First-principles data

chalcopyrite copper indium disulfide, (110) surface plane, slab thickness = 9.9 Å | DFT (PBE) | calculated band gap 0.61 eV; vs measured: bulk CuInS2 (chalcopyrite, I-42d): band gap 1.53 eV
γ-Nb4N3 (I4/mmm), substitutional oxygen on the nitrogen site (O_N) (site 1 of 2), 6.67% O-doped | DFT (PBEsol) | average DOS within approximately ±0.4 eV of the Fermi level 0.386 states/eV per atom
HfNBr (hafnium nitride bromide) (Pmmn), neutral hafnium-site vacancy (V_Hf), relative to the pure elements, supercell of 24 atoms | optB88-vdW (remark: doubtful: it includes the strain energy of another functional's geometry) | defect formation enthalpy ΔHf 11.96 eV
BiSbTe3 (R3m), isolated sheet, 1-layer-thick film | PET-OMAD-S+D3(BJ) (machine-learned potential) | cleavage energy 0.75 J/m²